| formula | symmetry | case | functional | remark | result |
|---|---|---|---|---|---|
| hexagonal LuCuIn(10-10) surface | P-62m | 6.3 Å film | r2SCAN | - | electronic density of states near the Fermi level (within about 0.2 eV) 0.842 states/eV per atom |
| trigonal Au2Cu3InSn6(10-10) surface | P-3m1 | 3.7 Å film | HSE06 | doubtful | electronic density of states near the Fermi level (within about 0.2 eV) 0.349 states/eV per atom |
| orthorhombic TaPdTe5 | Cmcm | 2D sheet, 1 layer | TASK | - | electronic density of states near the Fermi level (within about 0.2 eV) 0.316 states/eV per atom |
| tetragonal RuPtNi3Al5(1 1 0) surface | P4mm | 4.2 Å film | PBEsol | doubtful | electronic density of states near the Fermi level (within about 0.2 eV) 0.618 states/eV per atom |
| rhombohedral MgLaPd4In2(11-20) surface | R-3m | 11.3 Å film | HSEsol | - | electronic density of states near the Fermi level (within about 0.2 eV) 0.399 states/eV per atom |
| tetragonal Ni4InSn6(0 0 1) surface | I-42m | 9.4 Å film | PBEsol | - | electronic density of states near the Fermi level (within about 0.2 eV) 0.569 states/eV per atom |
| tetragonal WCr(0 0 1) surface | P4/nmm | 6.0 Å film | LDA | - | electronic density of states near the Fermi level (within about 0.2 eV) 1.345 states/eV per atom |
| hexagonal ScAuSn(10-10) surface | P6_3mc | 15.7 Å film | GAM | - | electronic density of states near the Fermi level (within about 0.2 eV) 0.403 states/eV per atom |
| PdAu4Ag3 | - | (100) surface slab, about 10 Å thick ({110} on the underlying tetragonal axes), with Cu for the outermost Ag | HISS | - | electronic density of states near the Fermi level (within about 0.2 eV) 0.197 states/eV per atom |
| Sc4PdZnGa2 | - | (11-20) surface slab, about 9 Å thick ({110} on the underlying cubic axes), with Sn for the outermost Ga | vdW-DF3-opt1 | - | electronic density of states near the Fermi level (within about 0.2 eV) 0.770 states/eV per atom |
| MnAl | - | (100) film, about 8 Å thick (on the ordered crystal's own axes), with In for the outermost Al | MS-PBEl | - | electronic density of states near the Fermi level (within about 0.2 eV) 0.753 states/eV per atom; degree of spin polarisation around E_F -38.98 %; maximum local spin moment 2.977 μB |
| tetragonal SrTaIr(1 0 0) surface | P4/nmm | 9.0 Å film | MVS | - | electronic density of states near the Fermi level (within about 0.2 eV) 1.152 states/eV per atom |
| Co2ZnAl3 | P4/mmm | (101) surface, 8.2 Å film | PBEsol | - | electronic density of states near the Fermi level (within about 0.2 eV) 0.603 states/eV per atom; degree of spin polarisation around E_F -1.75 %; maximum local spin moment 0.606 μB |
| hexagonal Pt3Pd(0001) surface | P6_3/mmc | 4.6 Å film | HSE06 | - | electronic density of states near the Fermi level (within about 0.2 eV) 0.788 states/eV per atom |
| ScHfCu | P4/nmm | - | WC | - | electronic density of states near the Fermi level (within about 0.2 eV) 1.269 states/eV per atom |
| Ti3TaMo8 | Immm | (001) surface, 9.5 Å film | SG4 | - | electronic density of states near the Fermi level (within about 0.2 eV) 1.035 states/eV per atom |